Calculated properties

At the r²SCANh level, orthorhombic Na2PtS2 in Cmc21, no. 36 shows a theoretical band gap of 2.11 eV.
At the DFT (r2SCAN) level, rhombohedral Li11Ba2Cd6 in R-3m, no. 166 shows an energy of formation of -0.18 eV/atom.
At the DFT (r2SCAN) level, rhombohedral Na2MnS6 in R-3, no. 148 shows a volume of 20.0 Å³/atom.
According to r²SCAN+rVV10, tetragonal sodium bismuth titanate in P4mm, no. 99 has a shear modulus of 40.8 GPa and a Young's modulus of 106 GPa.
According to r²SCAN+rVV10, orthorhombic CuAuI2 in Cmme, no. 67 has a net moment of 0.00 μB/atom.
At the DFT (PBE) level, LiMnNiSn in F-43m shows a volume of 14.9 Å³/atom.
According to DFT (r2SCAN), trigonal Ba2Cd(CN)6 in P-3m1, no. 164 has a volume of 19.2 Å³/atom.
At the DFT (r2SCAN) level, tetragonal NiBe7C2 in I4/mmm, no. 139 shows a shear modulus of 185 GPa and a Young's modulus of 417 GPa.
According to hybrid DFT (HSE06), monoclinic CaHf(PO4)2 in C2/m, no. 12 has a theoretical band gap of 6.24 eV.
At the DFT (r2SCAN) level, tetragonal Hf5Ni2Bi in I4/mcm, no. 140 shows a volume of 19.9 Å³/atom.
According to DFT (r2SCAN), cubic NaCu3O4 in Pm-3n, no. 223 has a density of 5.84 g/cm³, an energy above competing phases of 38 meV/atom, a cohesive energy of 3.94 eV/atom and a states at Fermi level of 0.33 per eV per atom.
At the HSEsol level, Rb2TiSe3 in Cmcm shows a volume of 31.3 Å³/atom.